Calculated properties

Compound, Space group, System, Functional, Remark, Result
tetragonal PtAg₈, I4/mmm, "Pd-on-Ag substitution (Pd_Ag) (next to 10 Ag and 2 Pt), substituted fraction x = 1/24", hybrid DFT (HSE06), -, substitution energy E_sub -0.28 eV
orthorhombic Ba₂CdS₃, Pnma, "Sc-on-Ba substitution (Sc_Ba) (10-fold site), substituted fraction x = 1/16", hybrid DFT (HSE06), -, calculated width of the largest electronic gap close to EF 2.884 eV; calculated energy gap between occupied and unoccupied states 0.000 eV
orthorhombic W₅Ag, Cmmm, -, EAM (force field), without LO-TO splitting, highest Γ-point phonon frequency 228 cm⁻¹
monoclinic Mg₂Y₃Au₂AgIn, Cm, "Cu-on-Au substitution (Cu_Au), substituted fraction x = 1/6", PET-OMAD-S (machine-learned potential), -, substitution energy E_sub 1.46 eV
monoclinic In₃GaAl₃P₇, Cm, "neutral P vacancy (V_P) (site 3 of 7), relative to the pure elements, supercell of 42 atoms", SOGGA, doubtful: it includes the strain energy of another functional's geometry, formation energy E_f 3.71 eV
(101̄0) rhombohedral Pt₃B₂ surface, R3̄c, 6.8-Å-thick slab, MGGAC, -, WF 5.19 eV
Ti2PtPdGe2, Pm, -, HSEsol, -, calculated width of the largest electronic gap close to EF 1.186 eV; calculated energy gap between occupied and unoccupied states 1.186 eV
(101̄0) hexagonal Ba₂Mg₆Sn₃ surface, P6̄2m, 15.1-Å-thick slab, DFT (r2SCAN), -, WF 2.99 eV
(100) tetragonal LaTiAlGe₂ surface, I4̄m2, 4.1-Å-thick slab, DFT-PBEsol, -, γ_surf 1.43 J m-2
Y2S2Se, Immm, -, hybrid DFT (HSE06), -, V/N 27.6 A^3/atom
tetragonal Ga₃Al₄P₂As₅, I4̄m2, "neutral antisite P on the Ga sublattice (P_Ga) (next to 2 As and 2 P), 28-atom simulation cell", DFT (LDA), -, calculated width of the largest electronic gap close to EF 0.217 eV; calculated energy gap between occupied and unoccupied states 0.000 eV
FePt3Ni3, R3m, "(11-20) surface, 6.6 Å film", DFT-PBEsol, doubtful: the cell isn't fully relaxed, γ_surf 2.35 J m-2
(100) orthorhombic Co₂N surface, Pnnm, 6.3-Å-thick slab, DFT-PBEsol, -, γ_surf 2.34 J m-2
(110) monoclinic La₂Fe₂P₂N surface, C2/m, 10.4-Å-thick slab, AM05, -, WF 1.57 eV
ScTiCo₂, -, "(110)-oriented film, thickness ≈ 8 Å, Y substituted for the outermost Sc", DFT-PBEsol, -, net spin moment 0.01 μ_B/atom
orthorhombic YSI, Pmmn, "two-dimensional (2D) nanosheet, number of layers: 1", SevenNet-0+D3(BJ) (machine-learned potential), -, formation energy -1.99 eV/atom